Q: What does WC give for ZnCd5Se6 (P31m)?
A: The calculated band gap is 0.7 eV.

Task: estimate the HSE result for AgAuCu<sub>2</sub>Si<sub>4</sub>Sr<sub>2</sub> (C222, #21).
Answer: calculated band gap 0.0 eV